Computed values

Calculations on the reaction SiH3F* → SiH2F* + H* on Mo(110) with rev-vdW-DF2 (remark: this method missed its lab check; it probably has a faster way to split) yield an activation barrier from the adsorbed reactant of 0.01 eV and an energy of the transition state relative to the gas-phase reactant of -2.47 eV.